Calculated properties

Formula; Space group; Case; Theory; Remark; Result
reaction TiCpCl3* → TiCl3* + (Cp)* on Si-terminated C54-TiSi2(111) precovered with 8.8 Si per nm²; -; periodic surface cell of 1.36 square nanometres; harmonic transition-state theory on r2SCAN+rVV10//rev-vdW-DF2; "the same calculation in rev-vdW-DF2 missed its lab check on clean surfaces' barriers; may be too fast, as any rise to the separated fragments isn't counted"; "log10 of the forward rate constant in s⁻¹ (200 °C) -3.6; log10 of the forward rate constant in s⁻¹ (300 °C) -0.8; log10 of the forward rate constant in s⁻¹ (400 °C) 1.1; log10 of the reaction probability per collision from the gas (300 °C) -13.3"
beta-Si₃N₄; P6₃/m; complex formed by magnesium incorporated on the silicon sublattice and germanium incorporated on the silicon sublattice, charge -1, spin 1/2, about Cs symmetry, nucleus: N with 1 Si at 1.73 Å, 1 Ge at 1.82 Å and 1 Mg at 2.00 Å, with the most spin; PBEsol on HSE06 geometries; the sign means little, as η is near 1; quadrupole coupling eQVzz/h of ¹⁴N 3.06 MHz
[Co(C₆H₁₂NO₄)(H₂O)₂]⁺(aq); -; "distorted octahedral, quartet, ligand bound by 2 alcohol OH, 1 amine N and 1 carboxyl O, protonated at coordinated alcohol O ×2; ligand, in any protonation state: bicinate"; B3LYP-D4/C-PCM with no outer waters; -; highest harmonic wavenumber 3832 cm-1
polar orthorhombic (Pca21) Hf₀.₅Zr₀.₅O₂; -; +3% biaxial strain relative to the polar phase's (101) plane, lowest-energy orientation for this phase, one Hf₁₆Zr₁₆O₆₄ SQS cell; HSE06 on r2SCAN+rVV10 geometries; not checked against measurements; energy relative to the polar Pca21 film 0.0 meV per formula unit
the gas-phase dissociation Co(CO)(NO)(NMe3)⁺ → Co(CO)(NMe3) + NO⁺; -; -; ωB97M-V//ωB97X-D3(BJ); "not checked against measurements; spin-contaminated"; dissociation energy at 0 K 4.65 eV
low quartz (SiO₂); -; complex formed by a hydrogen interstitial defect and a silicon-site vacancy, net moment 1 μB in the 0 state and 0 μB in the -1 state, metastable atomic configuration in the 0 and -1 states; HISS; -; "mass-weighted displacement ΔQ between the charge states (0/-1) 2.97 amu^½ Å; largest displacement of an atom between the charge states (0/-1) 0.38 Å"
SiC; P6₃mc; B substituting for Si at the C-core vacancy-type Frank partial dislocation, 4H, 1/4[0001] Burgers vector, ⟨11-20⟩ line, (0001) fault, lowest core configuration found, one defect per 12.3 Å of dislocation line; DFT-r2SCAN; -; "distance from B to its nearest atom (at the core, charge 0) 1.55 Å; Löwdin charge of B (at the core, charge 0) 0.18 e; Hirshfeld moment of B (at the core, charge 0) 0.01 μB; distance of its best site from the core's centre (charge 0) 1.3 Å; excess Voronoi volume of its best site in the clean core (charge 0) -1.9 %"
short-circuited W(110)/Pca2_1-ZrO₂(001)/W(110) heterostructure; -; 8 cation planes thick, bcc W strained to fit the film, abrupt single-domain model, polarization counted from cubic fluorite, with 1/2 O removed for each outermost cation at its top interface, polarized toward the top interface; LDA on r2SCAN+rVV10 geometries; "not checked against measurements; includes any change in the interface's reconstruction"; energy change from the stoichiometric interface (relative to O2 at 0 K, uncorrected) 4.89 eV per O removed
CoSi₂; Fm-3m; complex formed by a cobalt-site vacancy and a rhenium interstitial defect, in a hole beside the vacant site; r2SCAN + defect scattering theory; not checked against measurements; residual resistivity in the dilute limit 22.6 μΩ cm per at.%
zinc-blende GaAs; F-43m; Cl on As's site, net spin 0 μB at charge +2 and 1 μB at charge +1; DD-r2SCAN; "one charge is never the lowest (negative U); from an extrapolated curve; such values missed their lab check"; "relaxation energy (charge +1, from the geometry of charge +2) 0.16 eV; Huang Rhys factor (charge +1, from the geometry of charge +2) 12"
gaseous ZrCl3(Me-amd); -; name: trichloro(N,N'-dimethylacetamidinato)zirconium; G0W0@ωB97X-D3(BJ)//ωB97X-D3(BJ); not checked against measurements; "binding energy of occupied level 19 (counted from the highest, with levels of like energy grouped) 23.8 eV; binding energy of occupied level 20 (counted from the highest, with levels of like energy grouped) 23.8 eV; binding energy of occupied level 21 (counted from the highest, with levels of like energy grouped) 24.0 eV; binding energy of occupied level 22 (counted from the highest, with levels of like energy grouped) 24.4 eV; binding energy of occupied level 23 (counted from the highest, with levels of like energy grouped) 27.4 eV; binding energy of occupied level 24 (counted from the highest, with levels of like energy grouped) 30.0 eV"
aqueous cleavage of the Si-As bond of SiF3-AsH2 (a cluster model of arsenic-doped silicon) by HF; -; 3 extra explicit H2O, [etchant] = 1 M, associative pathway; ωB97M-V/C-PCM//B3LYP-D4; "this method missed its lab check; the change with temperature is unreliable"; log10 of the Eyring rate per bond in s⁻¹ (80 °C, 1 mol/L of etchant) 2.7